Q: What does r2SCAN+rVV10 give for R-3c AlF3(0001) on C2/c Y2SiO5(11-1)?
A: The W_sep is 1.79 J m⁻², the shortest interatomic distance across the interface is 1.74 angstrom and the dipole potential step across the interface is 3.14 eV.

Q: What does r2SCAN+rVV10 give for Im-3m Na(110) on C2/m Pt3Si(110), fit 2?
A: The W_sep is 1.82 J m⁻², the shortest interatomic distance across the interface is 2.75 angstrom and the ΔΦ (Na relative to Pt3Si) is -2.61 eV.

Q: What does r2SCAN+rVV10 give for Fm-3m YSe(100) on P-6m2 NbN(10-10)?
A: The W_sep is 2.10 J m⁻², the shortest interatomic distance across the interface is 2.46 angstrom and the ΔΦ (YSe relative to NbN) is -2.92 eV.

Q: What does r2SCAN+rVV10 give for Pt(111) (Fm-3m) deposited on Ti3AlC2(0001) (P6_3/mmc)?
A: The W_sep is 6.09 J m⁻², the shortest interatomic distance across the interface is 2.48 angstrom and the ΔΦ (Pt relative to Ti3AlC2) is 0.994 eV.

Q: What does r2SCAN+rVV10 give for Sr3Ti2O7(001) (I4/mmm) deposited on SnO2(100) (P4_2/mnm)?
A: The W_sep is 0.560 J m⁻², the shortest interatomic distance across the interface is 2.65 angstrom and the dipole potential step across the interface is -1.92 eV.

Task: estimate the r2SCAN+rVV10 result for NdGa2(0001) (P6/mmm) deposited on Ag2GeS3(100) (Cmc2_1) (remark: this method failed a lab check: work of separation).
Answer: W_sep 2.84 J m⁻²

Q: What does r2SCAN+rVV10 give for LaOS(201) (Cmce) deposited on GaAs(100) (F-43m), coincidence cell 2?
A: The W_sep is 0.955 J m⁻², the shortest interatomic distance across the interface is 1.87 angstrom and the dipole potential step across the interface is -1.28 eV.

Task: estimate the r2SCAN+rVV10 result for ZnSiN2(100) (Pna2_1) deposited on Ca3SnO(100) (Pm-3m).
Answer: W_sep 1.63 J m⁻², shortest interatomic distance across the interface 1.66 angstrom and dipole potential step across the interface 1.84 eV

Task: estimate the r2SCAN+rVV10 result for WN(10-10) (P-6m2) deposited on ZrSiO4(110) (I4_1/amd) (remark: this method failed a lab check: work of separation).
Answer: W_sep 1.16 J m⁻²

Q: What does r2SCAN+rVV10 give for Ba(110) in contact with WC-terminated ζ-Fe2N-type W2C(110)?
A: The W_sep is 2.43 J m⁻², the adhesion work (no more than twice the surface energy of the metal) is 0.798 J m⁻², the contact angle (CA) is 0 ° and the interfacial distance is 1.88 angstrom.

Q: What does r2SCAN+rVV10 give for F-43m ZrCoBi(100) on I-42d AgGaSe2(101), fit 2?
A: The W_sep is 1.45 J m⁻², the shortest interatomic distance across the interface is 2.26 angstrom and the dipole potential step across the interface is -1.37 eV.

Q: What does r2SCAN+rVV10 give for Pr2O2Se(0001) (P-3m1) deposited on Sr2PdO3(001) (Immm)?
A: The W_sep is 1.15 J m⁻², the shortest interatomic distance across the interface is 2.45 angstrom and the dipole potential step across the interface is 1.83 eV.

Task: estimate the r2SCAN+rVV10 result for LuS(100) (Fm-3m) deposited on CuAl2(101) (I4/mcm).
Answer: W_sep 1.52 J m⁻², shortest interatomic distance across the interface 2.69 angstrom and ΔΦ (LuS relative to CuAl2) -2.28 eV

Task: estimate the r2SCAN+rVV10 result for Pt(111) (Fm-3m) deposited on Hf(0001) (P6_3/mmc).
Answer: W_sep 6.08 J m⁻², shortest interatomic distance across the interface 2.53 angstrom and ΔΦ (Pt relative to Hf) 1.26 eV

Q: What does r2SCAN+rVV10 give for Ba3V2O8(0001) (R-3m) deposited on HfS2(0001) (P-3m1)?
A: The W_sep is 0.274 J m⁻², the shortest interatomic distance across the interface is 3.30 angstrom and the dipole potential step across the interface is -0.849 eV.

Task: estimate the r2SCAN+rVV10 result for Fm-3m Co(111) on Fm-3m ThGe(100).
Answer: W_sep 3.05 J m⁻², shortest interatomic distance across the interface 2.44 angstrom and ΔΦ (Co relative to ThGe) 1.22 eV

Q: What does r2SCAN+rVV10 give for Fd-3m ZnAl2O4(110) on P42/mnm SnO2(100)?
A: The W_sep is 2.06 J m⁻², the shortest interatomic distance across the interface is 1.78 angstrom and the dipole potential step across the interface is 0.0469 eV.

Task: estimate the r2SCAN+rVV10 result for IrF3(01-12) (R-3c) deposited on CuInSe2(101) (I-42d).
Answer: W_sep 1.43 J m⁻², shortest interatomic distance across the interface 2.28 angstrom and dipole potential step across the interface 2.79 eV

Q: What does r2SCAN+rVV10 give for Cu(110) (Fm-3m) deposited on LuN(100) (Fm-3m), coincidence cell 2 (remark: this method failed a lab check: work of separation)?
A: The W_sep is 1.73 J m⁻².

Task: estimate the r2SCAN+rVV10 result for Pa-3 PdSb2(111) on R-3m RbTmO2(0001) (remark: this method failed a lab check: work of separation).
Answer: W_sep 0.379 J m⁻²

Task: estimate the r2SCAN+rVV10 result for Pt(111) (Fm-3m) deposited on Cu2GeTe3(010) (Imm2), coincidence cell 4.
Answer: W_sep 2.01 J m⁻², shortest interatomic distance across the interface 2.52 angstrom and ΔΦ (Pt relative to Cu2GeTe3) 1.12 eV

Q: What does r2SCAN+rVV10 give for InAs(100) (F-43m) deposited on SnS2(0001) (P-3m1)?
A: The W_sep is 0.275 J m⁻², the shortest interatomic distance across the interface is 2.85 angstrom and the dipole potential step across the interface is -0.347 eV.

Q: What does r2SCAN+rVV10 give for Al(111) (Fm-3m) deposited on HfB12(100) (Fm-3m), coincidence cell 4?
A: The W_sep is 2.60 J m⁻², the shortest interatomic distance across the interface is 2.09 angstrom and the ΔΦ (Al relative to HfB12) is -0.545 eV.

Task: estimate the r2SCAN+rVV10 result for P-43m Cu3TaSe4(110) on Pcca BiGaO3(001).
Answer: W_sep 0.712 J m⁻², shortest interatomic distance across the interface 1.88 angstrom and dipole potential step across the interface 0.0538 eV